Computed values

| Formula | Case | Functional | Remark | Fermi contact hyperfine constant of ⁷⁵As [MHz] | ⁷⁵As dipolar hyperfine coupling A$_{dip}$ (A∥ = A$_{iso}$ + 2A_dip) [MHz] |
|---|---|---|---|---|---|
| zinc-blende gallium arsenide | complex formed by sulfur incorporated on the arsenic sublattice and a gallium monovacancy, charge -1, spin 1/2, about Cs symmetry, nucleus: As with 3 Ga at 2.43 to 2.47 Å, with the most spin, mean of 2 alike | PBEsol on HSE06 geometries | the isotropic part lacks core polarization; in a test radical the isotropic part was over 25% off the all-electron value | 277 | 61.5 |